Calculated properties

Task: estimate the rVV10 result for the neutral S self-interstitial (Sᵢ) in triclinic PVS₄ (space group P1̄) (36-atom cell, from the pure elements) (remark: doubtful).
Answer: formation energy E_f 0.86 eV

Q: What does r2SCAN+rVV10 give for a neutral Fe-on-Cr antisite defect (FeCr) in rhombohedral Mn₂Cr₃FeO₈ (space group R3̄m) (28-atom cell, from the pure elements)?
A: The formation energy E_f is 2.00 eV.

Q: What does HSE06 hybrid DFT give for a neutral Ge-on-Si antisite defect (GeSi) (next to 2 Ge and 2 Si) in tetragonal SnGeSi₄ (space group I4̄m2) (30-atom cell, from the pure elements) (remark: doubtful: it includes the strain energy of another functional's geometry)?
A: The formation energy E_f is -0.03 eV.

Q: What does r2SCAN meta-GGA give for a neutral Pt-on-Al antisite defect (PtAl) in trigonal Zr₃PtCu₂Al₃ (space group P31m) (27-atom cell, from the pure elements)?
A: The formation energy E_f is 0.10 eV.

Task: estimate the PET-MAD-S 1.6 (machine-learned potential) result for a neutral Cs vacancy in CsMg3CdAs3 (space group Pmm2) (32-atom cell, from the pure elements).
Answer: formation energy E_f 3.05 eV

Task: estimate the r2SCAN meta-GGA result for neutral B at an interstitial site (Bᵢ) in tetragonal Y₅Pd₄Ga (space group P4/mmm) (40-atom cell, from the pure elements).
Answer: formation energy E_f 0.83 eV

Task: estimate the HSE06 hybrid DFT result for the neutral P vacancy (VP) (site 1 of 3) in orthorhombic ordered In₀.₅Al₀.₅BP₂ (space group Pmm2) (32-atom cell, from the pure elements) (remark: doubtful: it includes the strain energy of another functional's geometry).
Answer: formation energy E_f 2.85 eV

Task: estimate the PET-OMat-S (machine-learned potential) result for the neutral Pd vacancy (VPd) in tetragonal Ir₂PdSi₂ (space group P4/mbm) (40-atom cell, from the pure elements).
Answer: formation energy E_f 0.72 eV

Q: What does MACE-MPA-0 (machine-learned potential) give for neutral O at an interstitial site (Oᵢ) in tetragonal LaPdIn₄Ga₂ (space group P4/mmm) (32-atom cell, from the pure elements)?
A: The formation energy E_f is -2.97 eV.

Q: What does HSE06 hybrid DFT give for a neutral Sc vacancy (13-fold site) in Sc4RuAg3 (space group P4/mmm) (32-atom cell, from the pure elements) (remark: doubtful: it includes the strain energy of another functional's geometry)?
A: The formation energy E_f is 3.64 eV.

Task: estimate the r2SCAN+SOC result for a neutral Se vacancy in CuAlSeTe (space group I212121) (32-atom cell, from the pure elements) (remark: doubtful: it includes the strain energy of another functional's geometry).
Answer: formation energy E_f 3.35 eV

Q: What does WC give for a neutral O interstitial in La3YSb4 (space group Cmmm) (32-atom cell, from the pure elements) (remark: doubtful: it includes the strain energy of another functional's geometry)?
A: The formation energy E_f is -2.89 eV.